Compound & Symmetry & System & Method & Remark & Surface energy γ [J m-2] \\
\hline
tantalum tetratelluride (TaTe$_4$) & P4/mcc, tetragonal & (110) surface plane, slab thickness = 18.4 Å & r²SCAN & doubtful: it includes the strain energy of another functional's geometry & 0.19 \\
(001) IrRh$_2$Al$_3$ surface & C2/m, monoclinic & slab thickness = 12.6 Å & PET-OMat-S (machine-learned potential) & - & 1.70 \\
(11$\bar{2}$0) PtNiSi surface & P3m1, trigonal & slab thickness = 5.8 Å & GGA-PBE & - & 1.67 \\
(10$\bar{1}$0) C14 HfAl$_2$ surface & P6$_3$/mmc, hexagonal & slab thickness = 13.5 Å & GGA-PBE & doubtful: it includes the strain energy of another functional's geometry & 1.77 \\
(100) YAl$_2$N$_3$ surface & P2$_1$/m, monoclinic & slab thickness = 16.7 Å & SevenNet-l3i5+D3(BJ) (machine-learned potential) & - & 3.18 \\
(010) MgZn$_3$O$_4$ surface & Cm, monoclinic & slab thickness = 8.1 Å & GGA-PBEsol & - & 1.14 \\
(100) Co$_2$Pd surface & Immm, orthorhombic & slab thickness = 5.2 Å & GGA-PBEsol & - & 2.32 \\
rock-salt ZrN & Fm-3m & (001) surface, 11.4 Å film & WC & doubtful: it includes the strain energy of another functional's geometry & 1.65 \\
(010) Si$_3$GeC$_2$ surface & Cc, monoclinic & slab thickness = 15.2 Å & PET-OMat-S (machine-learned potential) & - & 1.32 \\
Pb2TeSe & Pmc21 & (110) surface, 12.9 Å film & PET-OMat-S (machine-learned potential) & - & 0.10 \\
(110) ScHfCu$_2$ surface & P4/mmm, tetragonal & slab thickness = 6.8 Å & r²SCAN & - & 1.66 \\
(111) L12 Pt$_3$Cd surface & - & slab thickness = 4.6 Å & PET-OMat-S (machine-learned potential) & - & 1.17 \\
(100) ScVSi$_2$ surface & Pmn2$_1$, orthorhombic & slab thickness = 7.2 Å & WC & doubtful: it includes the strain energy of another functional's geometry & 1.96 \\
(11$\bar{2}$0) MgTiB$_4$ surface & P6/mmm, hexagonal & slab thickness = 7.5 Å & LDA & - & 3.71 \\
(001) fcc ruthenium surface & - & slab thickness = 13.2 Å & PET-OMat-S (machine-learned potential) & - & 2.97 \\
(110) RbKBrI surface & P4/mmm, tetragonal & slab thickness = 14.1 Å & SCAN & doubtful: it includes the strain energy of another functional's geometry & 0.12 \\
MoPt2-type VPt2 & Immm & (001) surface, 8.4 Å film & GGA-PBE & - & 2.18 \\
(110) In$_2$TeSe surface & P4/mmm, tetragonal & slab thickness = 15.3 Å & AM05 & doubtful: it includes the strain energy of another functional's geometry & 0.25 \\
TiSe & Pnma & (100) surface, 6.4 Å film & GGA-PBEsol & doubtful: the cells may differ in a second way, such as a distortion that only some of them made, so their differences needn't come from the stated change & 1.36 \\
(100) Ni$_2$Cu$_5$ surface & C2/m, monoclinic & slab thickness = 12.4 Å & EAM (force field) & - & 2.44 \\
TeO2 & P43212 & (001) surface, 7.4 Å film & MACE-MPA-0 (machine-learned potential) & - & 0.21 \\
Zn2SSe & P3m1 & (11-20) surface, 5.8 Å film & GGA-PBEsol & - & 0.44 \\
gold dioxide (AuO$_2$) & I4$_1$/amd, tetragonal & (001) surface plane, slab thickness = 7.1 Å & GGA-PBEsol & - & 1.51 \\
hafnium titanate (HfTiO$_4$) & P2$_1$2$_1$2, orthorhombic & (010) surface plane, slab thickness = 5.1 Å & PET-OMAD-S+D3(BJ) (machine-learned potential) & - & 1.54 \\
CoNiSi4 & C2/m & (100) surface, 12.3 Å film & GGA-PBEsol & - & 1.55 \\
(111) cubic lithium sulfide surface & - & slab thickness = 9.9 Å & MACE-MPA-0+D3(BJ) (machine-learned potential) & - & 0.64 \\
(111) VAg$_3$ surface & Pm$\bar{3}$m, cubic & slab thickness = 9.5 Å & MACE-MPA-0 (machine-learned potential) & - & 0.82 \\
(11$\bar{2}$0) InGaPSb surface & R3m, rhombohedral & slab thickness = 6.3 Å & SevenNet-l3i5 (machine-learned potential) & - & 0.30 \\
Au2S3 & Fdd2 & (010) surface, 10.6 Å film & GGA-PBEsol & - & 0.50 \\
(001) η-AuSn$_4$ surface & Ccce, orthorhombic & slab thickness = 13.0 Å & r²SCAN & - & 0.46 \\
GaAlP2 & P-4m2 & (100) surface, 13.4 Å film & LDA & - & 1.05 \\
(11$\bar{2}$0) Li$_2$SnN$_2$ surface & P$\bar{3}$m1, trigonal & slab thickness = 8.1 Å & PBE+D3(BJ) & doubtful: it includes the strain energy of another functional's geometry & 1.92 \\